Calculated properties

formula  symmetry  method  remark  bulk-to-shear modulus ratio  longitudinal acoustic velocity [km s⁻¹]  shear-wave speed c<sub>s</sub> [km s⁻¹]  average acoustic velocity [km s⁻¹]  Debye temperature T<sub>D</sub> [K]  κ<sub>L</sub>,min [W/mK]  lab value
Mg3Cd  P63/mmc  r²SCAN  metallic, and in good metals electrons carry most of the heat  1.78  4.71  2.67  2.97  319  0.73  Debye temperature 290 K (measured at about half the Debye temperature)